{"compound": "reduced-density amorphous InGaZnO4 (ρ = 4.75 g cm⁻³)", "system": "In atom (neighbours O at 2.07, 2.09, 2.09, 2.11 and 2.26 Å; nearest metal Ga at 3.34 Å; 2.65 Å from the defect) at interstitial H (charge +1; as a hydroxyl; nearest metals In at 2.5 Å, In at 2.5 Å, Zn at 2.6 Å, In at 2.7 Å and In at 2.7 Å)", "method": "r2SCAN ΔSCF", "remark": "not checked against measurements; a learned potential made the glass; without the cell's charged background, about 0.2 eV higher per unit of positive charge", "In 3d chemical shift in binding energy, referenced to the average of all In sites in the defect-free film [eV]": 0.20}